## TiZnSb (P4/nmm)
DFT (r2SCAN) results
states at Fermi level with spin-orbit coupling: 0.39 per eV per atom

## Pd$_{8}$GeBi$_{2}$ (C2/m)
DFT (r2SCAN) results
states at Fermi level with spin-orbit coupling: 0.35 per eV per atom

## Mg$_{3}$IrCu (Cmcm)
DFT (r2SCAN) results
states at Fermi level with spin-orbit coupling: 0.35 per eV per atom
cohesive energy with spin-orbit coupling: 3.29 eV/atom

## Ag$_{2}$SbS$_{3}$ (Immm)
DFT (r2SCAN) results
states at Fermi level with spin-orbit coupling: 0.38 per eV per atom

## Na$_{2}$HfSnSe$_{4}$ (P2/m)
r2SCAN+rVV10 results
states at Fermi level with spin-orbit coupling: 0.04 per eV per atom

## Zr$_{2}$MnIr$_{2}$CuAl$_{2}$ (P-4m2)
DFT (r2SCAN) results
states at Fermi level with spin-orbit coupling: 0.46 per eV per atom
cohesive energy with spin-orbit coupling: 5.49 eV/atom

## Ca$_{3}$Au$_{7}$Si$_{4}$ (C2/m)
DFT (r2SCAN) results
states at Fermi level with spin-orbit coupling: 0.31 per eV per atom

## Sr$_{2}$Pt$_{4}$As$_{3}$ (I-4m2)
DFT (r2SCAN) results
states at Fermi level with spin-orbit coupling: 0.52 per eV per atom

## CuAuGa2Te4 (I-42m)
r2SCAN+rVV10 results
states at Fermi level with spin-orbit coupling: 0.02 per eV per atom

## Ta6Nb3Pt (P21/m)
DFT (r2SCAN) results
states at Fermi level with spin-orbit coupling: 0.91 per eV per atom
cohesive energy with spin-orbit coupling: 7.10 eV/atom

## Ca$_{3}$Pt$_{4}$Al$_{4}$ (I-43m)
DFT (r2SCAN) results
states at Fermi level with spin-orbit coupling: 0.37 per eV per atom
cohesive energy with spin-orbit coupling: 4.72 eV/atom

## TiPt (Pnma)
DFT (r2SCAN) results
states at Fermi level with spin-orbit coupling: 0.53 per eV per atom
cohesive energy with spin-orbit coupling: 5.90 eV/atom

## Pd$_{8}$Pt$_{3}$Au (P-1)
DFT (r2SCAN) results
states at Fermi level with spin-orbit coupling: 1.56 per eV per atom

## Nd$_{3}$Te$_{4}$ (I-43d)
r2SCAN+rVV10 results
states at Fermi level with spin-orbit coupling: 0.67 per eV per atom

## YSnS (P4/nmm)
DFT (r2SCAN) results
states at Fermi level with spin-orbit coupling: 0.36 per eV per atom

## Sc12IrIn3 (P4/mmm)
DFT (r2SCAN) results
states at Fermi level with spin-orbit coupling: 0.79 per eV per atom

## Sn2BiTe (I41/amd)
r2SCAN+rVV10 results
states at Fermi level with spin-orbit coupling: 0.42 per eV per atom

## ScTa$_{2}$Fe$_{9}$ (R-3m)
DFT (r2SCAN) results
states at Fermi level with spin-orbit coupling: 0.45 per eV per atom
cohesive energy with spin-orbit coupling: 5.10 eV/atom

## La$_{4}$AuGa$_{3}$ (Pmm2)
DFT (r2SCAN) results
states at Fermi level with spin-orbit coupling: 0.82 per eV per atom

## V$_{2}$MoTe$_{2}$Se$_{4}$ (P3m1)
r2SCAN+rVV10 results
states at Fermi level with spin-orbit coupling: 0.22 per eV per atom

## Cr$_{4}$RhIr (F-43m)
DFT (r2SCAN) results
states at Fermi level with spin-orbit coupling: 0.55 per eV per atom
cohesive energy with spin-orbit coupling: 4.18 eV/atom

## LaPtAl3 (Pnma)
DFT (r2SCAN) results
states at Fermi level with spin-orbit coupling: 0.36 per eV per atom
cohesive energy with spin-orbit coupling: 4.83 eV/atom

## Y$_{3}$Pt$_{7}$Si$_{4}$ (C2/m)
DFT (r2SCAN) results
states at Fermi level with spin-orbit coupling: 0.34 per eV per atom
cohesive energy with spin-orbit coupling: 5.93 eV/atom

## Sr$_{2}$Ir$_{4}$InGe$_{3}$ (P-4m2)
DFT (r2SCAN) results
states at Fermi level with spin-orbit coupling: 0.42 per eV per atom